First-principles data

Crystal & Symmetry & System & Functional & Result \\
\hline
Ta5WRu4 & P4/mmm & - & MACE-MPA-0 (machine-learned potential) & formation energy -0.29 eV/atom \\
Mg2YPd & Cmcm & (001) surface, 4.1 Å film & HSE06 & density of states within about 0.2 eV of the Fermi level 0.787 states/eV per atom \\